DFT results

Task: estimate the the study of doping limits (r2SCAN+rVV10, against HSE06's band edges) result for Bi$_{2}$GeS$_{4}$ [R-3m].
Answer: n-type doping limit below the conduction band minimum 0.62 eV, p-type dopability limit above the valence band edge 1.11 eV and higher of the two doping limits, each measured into the gap from its band edge 1.11 eV

Task: estimate the the study of doping limits (r2SCAN, against HSE06's band edges) result for Na$_{2}$Zn(PO$_{4}$)(OH) [P2$_{1}$/c].
Answer: n-type doping limit below the conduction band minimum 1.60 eV and p-type dopability limit above the valence band edge 1.79 eV

Q: What does the study of doping limits (r2SCAN+rVV10, against HSE06's band edges) give for Ag$_{2}$SnTe$_{3}$ [Cc]?
A: The n-type doping limit below the conduction band minimum is -0.076 eV and the p-type dopability limit above the valence band edge is -0.24 eV.

Task: estimate the the study of doping limits (r2SCAN, against HSE06's band edges) result for InAlO3 [P63/mmc].
Answer: n-type doping limit below the conduction band minimum -0.65 eV, p-type dopability limit above the valence band edge 0.76 eV and lower of the n-type and p-type doping limits -0.65 eV